Calculations on Al substituting for Cd (next to 6 Se) in Cd3SSe2 (P-3m1) (1 in 12) with DFT (PBE) yield an electronic DOS in a window of about ±0.4 eV centered on the Fermi energy of 0.080 states/eV per atom.
Calculations on the Liᵢ× defect in hexagonal NbWTe₄ (P6̄m2, hexagonal) (24-atom cell) with rev-vdW-DF2 (remark: doubtful) yield an electronic DOS in a window of about ±0.4 eV centered on the Fermi energy of 0.345 states/eV per atom.
Calculations on Bi substituting for Ti in a sheet of TiMoTe4 (16.7% Bi) with DFT (PBEsol) yield an electronic DOS in a window of about ±0.4 eV centered on the Fermi energy of 0.655 states/eV per atom.
With rev-vdW-DF2, we obtain for Sb substituting for Nb in 3R-NbS$_{2}$ (No. 160) (14.3% Sb substitution) an electronic DOS in a window of about ±0.4 eV centered on the Fermi energy of 0.448 states/eV per atom.
Calculations on Ta$_{2}$CaPbO$_{6}$ (No. 121) with DFT (PBEsol) yield an electronic DOS in a window of about ±0.4 eV centered on the Fermi energy of 0.341 states/eV per atom.
With DFT (PBEsol), we obtain for a neutral Si vacancy defect in Sn$_{3}$Ge$_{2}$Si (No. 156) (24 atoms per supercell) (remark: doubtful) an electronic DOS in a window of about ±0.4 eV centered on the Fermi energy of 0.325 states/eV per atom.
With DFT (PBE), we obtain for Hf3CN2 (C2/m) an electronic DOS in a window of about ±0.4 eV centered on the Fermi energy of 0.249 states/eV per atom.
Calculations on Ga$_{2}$V$_{5}$Nb (No. 115) with DFT (PBE) yield an electronic DOS in a window of about ±0.4 eV centered on the Fermi energy of 1.379 states/eV per atom and a formation energy referenced to the Pm$\bar{3}$n phases of V$_{3}$Ga and Nb$_{3}$Ga of 20.06 meV atom⁻¹.
With DFT-LDA, we obtain for fluorite-type LuH$_{2}$ (No. 225) an electronic DOS in a window of about ±0.4 eV centered on the Fermi energy of 0.199 states/eV per atom.
With DFT (PBE), we obtain for Nb substituting for Zr in α-ZrSi (Pnma) (under -0.75% of biaxial strain in the (010) plane, 6.25% Nb) an electronic DOS in a window of about ±0.4 eV centered on the Fermi energy of 0.326 states/eV per atom.
With DFT (PBE), we obtain for Hf substituting for Nb in WNbSi$_{4}$ (No. 12) (-3% equibiaxial strain parallel to (001), a {101} plane of the underlying tetragonal lattice, Hf doping level 25%) an electronic DOS in a window of about ±0.4 eV centered on the Fermi energy of 0.254 states/eV per atom.
With DFT (PBEsol), we obtain for Ga substituting for Si (next to 2 Nb, 6 Si and 4 Ta) in TaNbSi$_{2}$ (No. 25) (25% Ga substitution) an electronic DOS in a window of about ±0.4 eV centered on the Fermi energy of 0.420 states/eV per atom.